DFT results

DFT-r2SCAN predicts that tetragonal MgCo4Zn3 (space group P4/mmm) (remark: doubtful: the cell is unstable against strain in DFT) has an elastic stiffness c11 of 119.3 GPa, an elastic stiffness c12 of 194.1 GPa, an elastic stiffness c13 of 78.08 GPa, an elastic stiffness c33 of 180.4 GPa and an elastic stiffness c44 of 77.88 GPa.

MACE-MPA-0 (machine-learned potential) predicts that cubic S (space group Pm-3m) has an elastic stiffness c11 of 78.07 GPa, an elastic stiffness c12 of 108.0 GPa and an elastic stiffness c44 of 19.98 GPa.

vdW-DF-cx gives SiH4 (space group I-43m) an elastic stiffness c11 of 2.05 GPa, an elastic stiffness c12 of 1.87 GPa and an elastic stiffness c44 of 2.96 GPa.

PET-OMat-S (machine-learned potential) gives V6Pt7 (space group R-3m) (remark: doubtful: the cell is unstable against strain in DFT) an elastic stiffness c11 of 327.4 GPa, an elastic stiffness c12 of 141.8 GPa, an elastic stiffness c13 of 94.98 GPa, an elastic stiffness c33 of 350.3 GPa and an elastic stiffness c44 of -180.0 GPa.

PET-OMat-S (machine-learned potential) predicts that tetragonal Ti3NbMo4 (space group P4/mmm) has an elastic stiffness c11 of 186.1 GPa, an elastic stiffness c12 of 188.1 GPa, an elastic stiffness c13 of 150.2 GPa, an elastic stiffness c33 of 224.6 GPa and an elastic stiffness c44 of -2.00 GPa.

DFT-PBEsol gives trigonal CoPt2In3 (space group P-3m1) (remark: doubtful: the cell is unstable against strain in DFT) an elastic stiffness c11 of 197.7 GPa, an elastic stiffness c12 of 130.8 GPa, an elastic stiffness c13 of 99.90 GPa, an elastic stiffness c33 of 190.6 GPa and an elastic stiffness c44 of 3.79 GPa.

PET-OMAD-S (machine-learned potential) gives trigonal InAl2N2Sb (space group P3m1) an elastic stiffness c11 of 149.8 GPa, an elastic stiffness c12 of 84.47 GPa, an elastic stiffness c13 of 35.71 GPa, an elastic stiffness c33 of 125.1 GPa and an elastic stiffness c44 of -52.26 GPa.

DFT-PBEsol predicts that rhombohedral PdSnF6 (space group R-3m) (on the lattice of PdPbF6) has an elastic stiffness c11 of 24.30 GPa, an elastic stiffness c12 of 71.84 GPa, an elastic stiffness c13 of 48.14 GPa, an elastic stiffness c33 of 132.8 GPa and an elastic stiffness c44 of 19.17 GPa.

MACE-MPA-0 (machine-learned potential) gives rhombohedral Fe4C3O (space group R-3m) an elastic stiffness c11 of 229.3 GPa, an elastic stiffness c12 of 163.2 GPa, an elastic stiffness c13 of 119.3 GPa, an elastic stiffness c33 of 300.3 GPa and an elastic stiffness c44 of -28.91 GPa.

PET-OMat-S (machine-learned potential) predicts that tetragonal CuPdN2 (space group I-42d) has an elastic stiffness c11 of 149.3 GPa, an elastic stiffness c12 of 184.8 GPa, an elastic stiffness c13 of 151.1 GPa, an elastic stiffness c33 of 146.2 GPa and an elastic stiffness c44 of 15.99 GPa.

MACE-MPA-0 (machine-learned potential) predicts that tetragonal Ni7Ga (space group I4/mmm) (on the lattice of Fe7Ga) has an elastic stiffness c11 of 216.9 GPa, an elastic stiffness c12 of 8.86 GPa, an elastic stiffness c13 of 132.2 GPa, an elastic stiffness c33 of 91.45 GPa and an elastic stiffness c44 of 99.64 GPa.

rVV10 gives CFN (space group P4/nmm) an elastic stiffness c11 of 9.53 GPa, an elastic stiffness c12 of 9.49 GPa, an elastic stiffness c13 of -0.59 GPa, an elastic stiffness c33 of 28.23 GPa and an elastic stiffness c44 of -0.13 GPa.

SevenNet-0 (machine-learned potential) gives TiVSi (space group P4/nmm) (remark: doubtful: the cell is unstable against strain in DFT) an elastic stiffness c11 of 180.7 GPa, an elastic stiffness c12 of 184.5 GPa, an elastic stiffness c13 of 141.7 GPa, an elastic stiffness c33 of 274.0 GPa and an elastic stiffness c44 of 61.27 GPa.

DFT-HSE06 gives trigonal AgAuNiSb (space group P3m1) (remark: doubtful: the cell is unstable against strain in DFT) an elastic stiffness c11 of 94.59 GPa, an elastic stiffness c12 of 84.14 GPa, an elastic stiffness c13 of 70.16 GPa, an elastic stiffness c33 of 91.61 GPa and an elastic stiffness c44 of -323.5 GPa.

SevenNet-0 (machine-learned potential) gives cubic MoCo (space group Pm-3m) (remark: not the ground state) an elastic stiffness c11 of 61.73 GPa, an elastic stiffness c12 of 241.1 GPa and an elastic stiffness c44 of -35.91 GPa.

PET-OMat-S (machine-learned potential) gives cubic TaCoNiGa (space group F-43m) (on the lattice of TaCoNiAl) an elastic stiffness c11 of 199.7 GPa, an elastic stiffness c12 of 200.9 GPa and an elastic stiffness c44 of 71.50 GPa.

DFT-PBEsol gives tetragonal Na2InScSe4 (space group I-4) (on the lattice of Na2InGaSe4) an elastic stiffness c11 of 59.17 GPa, an elastic stiffness c12 of 36.37 GPa, an elastic stiffness c13 of 29.74 GPa, an elastic stiffness c33 of 18.61 GPa and an elastic stiffness c44 of 6.69 GPa.

MACE-MPA-0 (machine-learned potential) gives SrSnTi2O6 (space group R3) (on the lattice of SrSnHf2O6) an elastic stiffness c11 of 90.50 GPa, an elastic stiffness c12 of 56.12 GPa, an elastic stiffness c13 of 2.44 GPa, an elastic stiffness c33 of -28.55 GPa and an elastic stiffness c44 of 9.54 GPa.

DFT-PBEsol predicts that tetragonal Zn8Sn (space group I4/mmm) (remark: doubtful: the cell is unstable against strain in DFT) has an elastic stiffness c11 of 78.34 GPa, an elastic stiffness c12 of 114.3 GPa, an elastic stiffness c13 of 46.87 GPa, an elastic stiffness c33 of 134.4 GPa and an elastic stiffness c44 of -6.29 GPa.

DFT-r2SCAN predicts that tetragonal MoAl2 (space group I4/mmm) (on the lattice of CoAl2) (remark: doubtful: differences from other cells or methods may come from unequal k-meshes, smearings or other settings) has an elastic stiffness c11 of 230.1 GPa, an elastic stiffness c12 of 422.4 GPa, an elastic stiffness c13 of 266.3 GPa, an elastic stiffness c33 of 421.8 GPa and an elastic stiffness c44 of 149.8 GPa.

DFT (LDA) gives Pb2CdHgSe4 (space group I-42m) (remark: doubtful: the cell is unstable against strain in DFT) an elastic stiffness c11 of 49.36 GPa, an elastic stiffness c12 of 44.31 GPa, an elastic stiffness c13 of 45.45 GPa, an elastic stiffness c33 of 58.14 GPa and an elastic stiffness c44 of -35.86 GPa.

DFT-PBEsol predicts that rhombohedral Rb3TaSeTe3 (space group R3m) has an elastic stiffness c11 of 16.21 GPa, an elastic stiffness c12 of 10.10 GPa, an elastic stiffness c13 of 9.08 GPa, an elastic stiffness c33 of 24.09 GPa and an elastic stiffness c44 of 5.33 GPa.

PET-MAD-S 1.6 (machine-learned potential) gives trigonal Pt3Ga2 (space group P-3m1) (remark: doubtful: this method may have relaxed the cell to another structure than the given one) an elastic stiffness c11 of 199.6 GPa, an elastic stiffness c12 of 140.6 GPa, an elastic stiffness c13 of 116.0 GPa, an elastic stiffness c33 of 245.9 GPa and an elastic stiffness c44 of -13.79 GPa.